Simulation summary

According to LAK ΔSCF on r2SCAN geometries, an O atom (neighbours Ga at 1.85 Å (which has 4 O), In at 2.07 Å (5 O), Zn at 2.07 Å (5 O)) in a-InGaZnO₄ at a low density of 5.24 g/cm³ (non-defective cell, melt-quench realization 2) (remark: not checked against measurements; a learned potential made the glass) has an O 1s binding energy relative to the average for oxygen in the defect-free film of -0.30 eV.

At the PBEsol ΔSCF on HSE06 geometries level, an O atom (bonded to 2 Si at 1.62 Å with an angle of 124°; 3.3 Å from the defect's centre; 5.0 Å into the amorphous SiO2 from the interface) at an O vacancy (charge 0; 5.2 Å into the amorphous SiO2 from the interface) in a stack of atomistic model 2 of SiO₂ on the (001) surface of silicon (remark: atoms' shifts narrowly missed their lab check; one small model of the interface) shows an O 1s core-level shift with respect to the mean binding energy in the interior of a-SiO₂ without the defect of 0.00 eV, an O 1s ΔBE (initial-state part, ref. mean BE inside a-SiO₂ without the defect) of 0.02 eV and a total minus initial-state O 1s BE shift, both measured from the mean line inside the amorphous SiO₂ with the defect absent of -0.02 eV.